crystal; symmetry; theory; remark; formation energy [eV atom⁻¹]; observed
TiMo3CN; #44; SCAN; doubtful: it includes the strain energy of another functional's geometry; -0.47; -
Ni2B; #12; r2SCAN+rVV10; -; -0.28; Ni2B (tetragonal, I4/mcm): formation enthalpy -63.8 kJ/mol (298 K)
VCoGe; #216; PBEsol; -; -0.44; -
InGa3Al2P6; #156; BLYP; -; -0.54; -
Ca2BiSbO6; #146; SevenNet-0 (machine-learned potential); -; -2.11; -
RbHgScF6; P312; SevenNet-0 (machine-learned potential); -; -2.85; -
TlPS2Se2; #5; TM; -; -0.19; -
SbTeO; #139; LDA; doubtful: it includes the strain energy of another functional's geometry; -0.71; -
Co2Ni3Ag; P4/mmm; SevenNet-0 (machine-learned potential); -; 0.14; -
Zr2TiIr2In3; #38; HSE06; -; -0.71; -
NbPd3; #194; r2SCAN+SOC; -; -0.42; -
ScPt2Al; #194; HSE06; doubtful: it includes the strain energy of another functional's geometry; -1.34; -